DFT results

Task: estimate the r²SCAN ΔSCF result for Si_Ga-Si_Ga in zinc-blende gallium(III) phosphide (F-43m) (charge 0, atom: Si with 3 P at 2.25 to 2.26 Å and 1 Si at 2.54 Å, part of the defect) (remark: such values missed their lab check; one k-point can split like atoms by about 0.3 eV; the frozen core may make Si's shifts 10 to 20% too large).
Answer: Si 2p binding energy minus that of silicon substituting for gallium in charge state +1 -1.38 eV, initial-state component of the Si 2p XPS chemical shift, referenced to silicon substituting for gallium in the +1 charge state -1.20 eV and final-state contribution to the Si 2p core-level shift relative to Si on the Ga site in charge state +1 -0.18 eV

Q: What does DD-RSH-CAM give for the Rh_Sr defect in cubic STO?
A: The nearest-neighbour distance dNN of Rh (neighbour: O), charge +3 is 1.88 Å, the displacement of Rh from the lattice site in charge state +3 is 1.00 Å, the nearest-neighbour distance dNN of Rh (neighbour: O), charge +2 is 1.88 Å, the displacement of Rh from the lattice site in charge state +2 is 1.06 Å, the nearest-neighbour distance dNN of Rh (neighbour: O), charge +1 is 1.89 Å and the displacement of Rh from the lattice site in charge state +1 is 1.05 Å.

Task: estimate the r²SCAN result for the Σ3 (112)[1-10] symmetric tilt grain boundary in L1₂ Al3Sc with Ti at the Al site (1.22 at/nm² of solute).
Answer: minimum Ti-Al internuclear distance 2.80 Å, minimum Ti-Sc internuclear distance 2.97 Å, titanium solute charge by Bader partitioning 0.75 e and Δδn (normal expansion, relative to clean GB) -0.02 Å

Task: estimate the rev-vdW-DF2 result for the band of the Si-O stretch of OH bonded to Hf and Si (one mode per cell) at the reacting site after the step O-H* + Hf(OMe)4 → O-Hf(OMe)3* + MeOH on (101) surface of α-cristobalite SiO2 with 4.9 Q³ silanols/nm² (1.6 nm² surface cell) (remark: the product may have lower forms).
Answer: average interatomic distance in the bonds that stretch 1.678 Å